DFT results

* Cd4Sn2STe5 (#156), on the lattice of Pb4Sn2STe5: DFT-LDA average DOS within approximately ±0.4 eV of the Fermi level 0.206 states/eV per atom
* Mn2CoSi (#139): GGA-PBEsol (remark: doubtful) wavenumber of the lowest-lying optical phonon at the Brillouin zone centre (negative if imaginary) 186.3 cm^-1